DFT results

Compound & Symmetry & Functional & Volume per atom [Å3/atom] \\
\hline
Zr3Mo3C4 & C2 & r2SCAN & 13.4 \\